With r²SCAN, we obtain for an In atom (with a share of the trapped electrons; neighbours O at 2.12, 2.23, 2.25 and 2.41 Å; nearest metal Zn at 2.58 Å; 1.67 Å from the defect) at an O vacancy (charge 0; the missing O was bonded to 1 In, 1 Ga and 1 Zn; nearest metals In at 1.7 Å, Zn at 2.0 Å, Ga at 2.1 Å, Zn at 2.8 Å and Ga at 3.1 Å) in InGaZnO4 quenched into the amorphous state at 3 K ps⁻¹ (remark: not checked against measurements; a learned potential made the glass; it may ionize in a larger cell; with the core hole its sign may differ) an initial-state In 1s core-level binding energy shift relative to the In average in the defect-free film of 0.08 eV and an In 1s binding energy shift without final-state effects, relative to the same atom in the absence of the defect of -0.35 eV.
With r²SCAN, we obtain for an In atom (bonded to 6 O; 3.76 Å from the defect) at interstitial H (charge -1; as a hydroxyl; nearest metals In at 2.6 Å, In at 2.7 Å, In at 3.0 Å, Zn at 3.0 Å and In at 3.2 Å) in amorphous oxide with a metal composition of In:Ga:Zn = 4:2:3 (remark: not checked against measurements; a learned potential made the glass; metals trap two of the electrons, and in HSE06 such forms are almost never as stable as charge +1; without the cell's charged background, about 0.2 eV higher per unit of positive charge; with the core hole its sign may differ) an initial-state In 1s core-level binding energy shift relative to the In average in the defect-free film of -0.02 eV and an In 1s binding energy shift without final-state effects, relative to the same atom in the absence of the defect of 0.07 eV.
With r²SCAN, we obtain for an In atom (with a share of the trapped electrons; neighbours O at 2.08, 2.09, 2.14 and 2.14 Å; H at 1.98 Å; nearest metal Zn at 3.11 Å; 1.98 Å from the defect) at an O vacancy holding one H (charge -1; as H on metal; the missing O was bonded to 3 In and 1 Zn; nearest metals In at 1.7 Å, In at 2.1 Å, In at 2.5 Å, In at 2.7 Å and Zn at 3.7 Å) in amorphous In-Ga-Zn oxide (In:Ga:Zn = 3:1:2) (remark: not checked against measurements; a learned potential made the glass; it may ionize in a larger cell; metals trap two of the electrons, and in HSE06 such forms are almost never as stable as charge +1; without the cell's charged background, about 0.2 eV higher per unit of positive charge; with the core hole its sign may differ) an initial-state In 1s core-level binding energy shift relative to the In average in the defect-free film of -0.17 eV and an In 1s binding energy shift without final-state effects, relative to the same atom in the absence of the defect of 0.31 eV.
With r²SCAN, we obtain for an In atom (with a share of the trapped electrons; neighbours O at 2.09, 2.18, 2.25 and 2.35 Å; nearest metal In at 2.94 Å; 1.82 Å from the defect) at an O vacancy (charge 0; the missing O was bonded to 2 In and 1 Ga; nearest metals In at 1.6 Å, In at 1.8 Å, Ga at 2.8 Å, In at 3.2 Å and In at 3.9 Å) in amorphous In-Ga-Zn oxide (In:Ga:Zn = 4:1:1) (remark: not checked against measurements; a learned potential made the glass; includes a lasting rearrangement of the glass; with the core hole its sign may differ) an initial-state In 1s core-level binding energy shift relative to the In average in the defect-free film of 0.02 eV and an In 1s binding energy shift without final-state effects, relative to the same atom in the absence of the defect of 0.18 eV.
Calculations on an In atom (bonded to 6 O; 2.56 Å from the defect) at interstitial H (charge -1; as a hydroxyl; nearest metals In at 2.6 Å, Zn at 2.6 Å, In at 2.7 Å, In at 2.8 Å and Zn at 2.9 Å) in amorphous oxide with a metal composition of In:Ga:Zn = 10:1:1 with r²SCAN (remark: not checked against measurements; a learned potential made the glass; it may ionize in a larger cell; metals trap two of the electrons, and in HSE06 such forms are almost never as stable as charge +1; without the cell's charged background, about 0.2 eV higher per unit of positive charge; with the core hole its sign may differ) yield an initial-state In 1s core-level binding energy shift relative to the In average in the defect-free film of -0.11 eV and an In 1s binding energy shift without final-state effects, relative to the same atom in the absence of the defect of -0.08 eV.
Calculations on an In atom (bonded to 5 O; 3.92 Å from the defect) at interstitial H (charge -1; as H on metal; nearest metals Ga at 1.7 Å, In at 1.9 Å, In at 3.0 Å, Ga at 3.0 Å and In at 3.2 Å) in amorphous oxide with a metal composition of In:Ga:Zn = 2:1:2 with r²SCAN (remark: not checked against measurements; a learned potential made the glass; usually not the lowest form at this charge; without the cell's charged background, about 0.2 eV higher per unit of positive charge; with the core hole its sign may differ) yield an initial-state In 1s core-level binding energy shift relative to the In average in the defect-free film of 0.02 eV and an In 1s binding energy shift without final-state effects, relative to the same atom in the absence of the defect of -0.04 eV.
Calculations on an In atom (bonded to 6 O; to 5 O without the defect; 3.67 Å from the defect) at interstitial H (charge -1; as H on metal; nearest metals In at 1.9 Å, In at 2.0 Å, In at 2.2 Å, Zn at 2.9 Å and In at 3.5 Å) in amorphous oxide with a metal composition of In:Ga:Zn = 5:1:6 with r²SCAN (remark: not checked against measurements; a learned potential made the glass; usually not the lowest form at this charge; includes a lasting rearrangement of the glass; without the cell's charged background, about 0.2 eV higher per unit of positive charge; with the core hole its sign may differ) yield an initial-state In 1s core-level binding energy shift relative to the In average in the defect-free film of -0.47 eV and an In 1s binding energy shift without final-state effects, relative to the same atom in the absence of the defect of -0.58 eV.
With r²SCAN, we obtain for an In atom (neighbours O at 2.05, 2.10 and 2.20 Å; H at 1.79 and 1.99 Å; nearest metal Zn at 3.08 Å; 1.58 Å from the defect) at an O vacancy holding two H (charge 0; as two H on metals; the missing O was bonded to 2 In, 1 Ga and 1 Zn; nearest metals In at 1.6 Å, Ga at 1.8 Å, Zn at 2.7 Å, In at 3.3 Å and Ga at 3.8 Å) in amorphous oxide with a metal composition of In:Ga:Zn = 1:3:2 (remark: not checked against measurements; a learned potential made the glass; the structure isn't a minimum in HSE06; includes a lasting rearrangement of the glass; with the core hole its sign may differ) an initial-state In 1s core-level binding energy shift relative to the In average in the defect-free film of 0.55 eV and an In 1s binding energy shift without final-state effects, relative to the same atom in the absence of the defect of 0.23 eV.
Calculations on an In atom (bonded to 5 O and 1 H; to 5 O without the defect; 1.92 Å from the defect) at interstitial H (charge -1; as H on metal; nearest metals In at 1.8 Å, In at 1.9 Å, Ga at 2.8 Å, Ga at 3.2 Å and In at 3.5 Å) in a-InGaO (In:Ga = 3:1) with r²SCAN (remark: not checked against measurements; a learned potential made the glass; usually not the lowest form at this charge; without the cell's charged background, about 0.2 eV higher per unit of positive charge; with the core hole its sign may differ) yield an initial-state In 1s core-level binding energy shift relative to the In average in the defect-free film of 0.13 eV and an In 1s binding energy shift without final-state effects, relative to the same atom in the absence of the defect of -0.11 eV.
With r²SCAN, we obtain for an In atom (bonded to 6 O; 3.43 Å from the defect) at an O vacancy holding one H (charge +1; as H on metal; the missing O was bonded to 3 In and 1 Zn; nearest metals Zn at 1.8 Å, In at 2.1 Å, In at 2.3 Å, In at 2.6 Å and In at 3.4 Å) in a-InZnO (In:Zn = 2:1) (remark: not checked against measurements; a learned potential made the glass; without the cell's charged background, about 0.2 eV higher per unit of positive charge; with the core hole its sign may differ) an initial-state In 1s core-level binding energy shift relative to the In average in the defect-free film of 0.16 eV and an In 1s binding energy shift without final-state effects, relative to the same atom in the absence of the defect of 0.12 eV.
With r²SCAN, we obtain for an In atom (bonded to 4 O; 3.40 Å from the defect) at an O vacancy holding two H (charge 0; as two H on metals; the missing O was bonded to 4 In and 1 Zn; nearest metals Zn at 1.7 Å, In at 2.4 Å, In at 2.6 Å, In at 2.7 Å and In at 2.7 Å) in amorphous In-Zn oxide (In:Zn = 5:1) (remark: not checked against measurements; a learned potential made the glass; with the core hole its sign may differ) an initial-state In 1s core-level binding energy shift relative to the In average in the defect-free film of 0.25 eV and an In 1s binding energy shift without final-state effects, relative to the same atom in the absence of the defect of 0.09 eV.
With r²SCAN, we obtain for an In atom (bonded to 5 O; to 6 O without the defect; 2.24 Å from the defect) at an O vacancy (charge 0; the missing O was bonded to 2 In and 1 Ga; nearest metals Ga at 1.6 Å, In at 1.7 Å, In at 2.2 Å, Zn at 3.8 Å and In at 3.9 Å) in amorphous oxide with a metal composition of In:Ga:Zn = 2:1:1 (remark: not checked against measurements; a learned potential made the glass; with the core hole its sign may differ) an initial-state In 1s core-level binding energy shift relative to the In average in the defect-free film of 0.60 eV and an In 1s binding energy shift without final-state effects, relative to the same atom in the absence of the defect of 0.50 eV.
With r²SCAN, we obtain for an In atom (bonded to 6 O; to 5 O without the defect; 3.79 Å from the defect) at interstitial H (charge -1; as a hydroxyl; nearest metals In at 2.3 Å, In at 2.6 Å, In at 2.7 Å, In at 2.8 Å and In at 3.0 Å) in amorphous In2O3 (remark: not checked against measurements; a learned potential made the glass; it may ionize in a larger cell; metals trap two of the electrons, and in HSE06 such forms are almost never as stable as charge +1; includes a lasting rearrangement of the glass; without the cell's charged background, about 0.2 eV higher per unit of positive charge; with the core hole its sign may differ) an initial-state In 1s core-level binding energy shift relative to the In average in the defect-free film of -0.04 eV and an In 1s binding energy shift without final-state effects, relative to the same atom in the absence of the defect of -0.13 eV.
Calculations on an In atom (bonded to 6 O; 2.37 Å from the defect) at an O vacancy (charge +2; the missing O was bonded to 4 In; nearest metals In at 2.4 Å, In at 2.4 Å, In at 2.5 Å, In at 2.7 Å and Zn at 3.0 Å) in a-InZnO (In:Zn = 1:2) with r²SCAN (remark: not checked against measurements; a learned potential made the glass; the structure isn't a minimum in HSE06; without the cell's charged background, about 0.2 eV higher per unit of positive charge; with the core hole its sign may differ) yield an initial-state In 1s core-level binding energy shift relative to the In average in the defect-free film of 0.09 eV and an In 1s binding energy shift without final-state effects, relative to the same atom in the absence of the defect of -0.17 eV.
With r²SCAN, we obtain for an In atom (bonded to 5 O; 2.73 Å from the defect) at interstitial H (charge +1; as a hydroxyl; nearest metals Zn at 2.3 Å, Ga at 2.5 Å, In at 2.7 Å, Zn at 2.8 Å and Ga at 3.0 Å) in amorphous oxide with a metal composition of In:Ga:Zn = 1:2:1 (remark: not checked against measurements; a learned potential made the glass; includes a lasting rearrangement of the glass; without the cell's charged background, about 0.2 eV higher per unit of positive charge; with the core hole its sign may differ) an initial-state In 1s core-level binding energy shift relative to the In average in the defect-free film of 0.24 eV and an In 1s binding energy shift without final-state effects, relative to the same atom in the absence of the defect of -0.17 eV.
Calculations on an In atom (neighbours O at 2.02, 2.07, 2.10 and 2.10 Å; nearest metal Ga at 3.13 Å; 2.7 Å from the defect) at an O vacancy (charge +2; the missing O was bonded to 3 In; nearest metals In at 2.6 Å, In at 2.6 Å, In at 2.7 Å, In at 3.1 Å and In at 3.5 Å) in amorphous oxide with a metal composition of In:Ga:Zn = 3:1:1 with r²SCAN (remark: not checked against measurements; a learned potential made the glass; without the cell's charged background, about 0.2 eV higher per unit of positive charge; with the core hole its sign may differ) yield an initial-state In 1s core-level binding energy shift relative to the In average in the defect-free film of 0.75 eV and an In 1s binding energy shift without final-state effects, relative to the same atom in the absence of the defect of 0.91 eV.
Calculations on an In atom (bonded to 5 O; to 6 O without the defect; 2.74 Å from the defect) at an O vacancy (charge 0; the missing O was bonded to 1 In, 2 Ga and 1 Zn; nearest metals Ga at 1.7 Å, Ga at 1.7 Å, Zn at 1.8 Å, In at 2.7 Å and Ga at 3.2 Å) in amorphous In-Ga-Zn oxide (In:Ga:Zn = 1:3:6) with r²SCAN (remark: not checked against measurements; a learned potential made the glass; with the core hole its sign may differ) yield an initial-state In 1s core-level binding energy shift relative to the In average in the defect-free film of 0.18 eV and an In 1s binding energy shift without final-state effects, relative to the same atom in the absence of the defect of -0.04 eV.
Calculations on an In atom (bonded to 5 O; 3.88 Å from the defect) at an O vacancy holding one H (charge +1; as H on metal; the missing O was bonded to 4 Ga; nearest metals Ga at 1.8 Å, Ga at 2.0 Å, Ga at 2.2 Å, Ga at 2.2 Å and Ga at 3.3 Å) in a-InGaO (In:Ga = 1:2) with r²SCAN (remark: not checked against measurements; a learned potential made the glass; without the cell's charged background, about 0.2 eV higher per unit of positive charge; with the core hole its sign may differ) yield an initial-state In 1s core-level binding energy shift relative to the In average in the defect-free film of -0.08 eV and an In 1s binding energy shift without final-state effects, relative to the same atom in the absence of the defect of -0.04 eV.
Calculations on an In atom (bonded to 6 O; 2.69 Å from the defect) at interstitial H (charge +1; as a hydroxyl; nearest metals Ga at 2.5 Å, Ga at 2.6 Å, In at 2.7 Å, In at 2.8 Å and In at 2.9 Å) in a-InGaO (In:Ga = 2:1) with r²SCAN (remark: not checked against measurements; a learned potential made the glass; without the cell's charged background, about 0.2 eV higher per unit of positive charge; with the core hole its sign may differ) yield an initial-state In 1s core-level binding energy shift relative to the In average in the defect-free film of 0.34 eV and an In 1s binding energy shift without final-state effects, relative to the same atom in the absence of the defect of -0.16 eV.